Simulation summary

## Ta₃Nb₄VC₅N₃ (Cm, No. 8)
r2SCAN+SOC results
remark: doubtful: it includes the strain energy of another functional's geometry
energy of mixing from Ta3Nb4VN8 and Ta3Nb4VC8 in the Cm structure: -14.14 meV/atom